Computed values

formula	symmetry	case	theory	remark	result
Mn₀.₇₆₂Mg₁.₂₃₈Si	Fm-3m, no. 225	random alloy	r2SCAN meta-GGA	-	mean abs. μ_spin in Mn spheres 4.00 Bohr magnetons
Sr₁.₈₃₃Ba₀.₁₆₇Ti₆O₁₃	C2/m, no. 12	random alloy	r2SCAN+U	-	mean abs. μ_spin in Ti spheres 0.16 Bohr magnetons
Mn₀.₂₅Mg₀.₇₅V₂O₄	I4₁/a, no. 88	random alloy	r2SCAN+U	-	mean abs. μ_spin in Mn spheres 4.00 Bohr magnetons; mean abs. μ_spin in V spheres 1.51 Bohr magnetons
V₂O₄.₈₇₅Te₀.₁₂₅	Pmmn, no. 59	random alloy	r2SCAN+rVV10	The cell didn't keep the structure that is given, since its atoms moved up to 2.7 Å from their sites, so its values are those of a distorted form	mean abs. μ_spin in V spheres 0.30 Bohr magnetons
MnNi₀.₅Co₀.₅Si	Pnma, no. 62	random alloy	r2SCAN meta-GGA	-	mean abs. μ_spin in Mn spheres 3.22 Bohr magnetons; mean abs. μ_spin in Co spheres 0.75 Bohr magnetons; mean abs. μ_spin in Ni spheres 0.15 Bohr magnetons; mean abs. μ_spin in Si spheres 0.11 Bohr magnetons
Gd1.75Y0.25Ti2O7	Fd-3m	random alloy	r2SCAN meta-GGA	-	mean abs. μ_spin in Gd spheres 6.82 Bohr magnetons
GdMn₀.₇₅Ti₀.₂₅O₃	Pnma, no. 62	random alloy	r2SCAN+U	-	mean abs. μ_spin in Gd spheres 6.85 Bohr magnetons; mean abs. μ_spin in Mn spheres 3.64 Bohr magnetons; mean abs. μ_spin in Ti spheres 0.06 Bohr magnetons
Ti₀.₅V₀.₅O₂	Pmma, no. 51	random alloy	r2SCAN+U	The cell didn't keep the structure that is given, since the atoms of one kind of site moved 0.16 Å together, so its values are those of a distorted form	mean abs. μ_spin in V spheres 0.80 Bohr magnetons
Mg₀.₇₅Zn₀.₂₅V₂O₄	I4₁/a, no. 88	random alloy	r2SCAN+U	-	mean abs. μ_spin in V spheres 1.50 Bohr magnetons
Sc₀.₇₅Fe₀.₂₅F₃	R-3c, no. 167	random alloy	r2SCAN+U	-	mean abs. μ_spin in Fe spheres 4.11 Bohr magnetons
Fe₀.₁₂₅Ge₀.₈₇₅Se₂	I-42d, no. 122	random alloy	r2SCAN+rVV10	-	mean abs. μ_spin in Fe spheres 3.10 Bohr magnetons
Cr₀.₅Nb₀.₅	Im-3m, no. 229	random alloy	r2SCAN meta-GGA	-	mean abs. μ_spin in Nb spheres 0.28 Bohr magnetons; mean abs. μ_spin in Cr spheres 2.32 Bohr magnetons